Computed values

crystal & case & method & remark & NQCC C_Q for ¹⁷O [MHz] \\
\hline
amorphous InGaZnO₄ & O atom (bonded to 1 In, 1 Ga and 1 Zn; to 2 In and 1 Ga without the defect; 1.79 Å from the defect) at an O vacancy (charge +2; the missing O was bonded to 2 Ga and 1 Zn; nearest metals Zn at 1.9 Å, Ga at 2.1 Å, Ga at 2.7 Å, In at 3.6 Å and Ga at 3.8 Å) & HSE06 on r2SCAN geometries & such values missed their lab check; a learned potential made the glass; includes a lasting rearrangement of the glass & 5.83 \\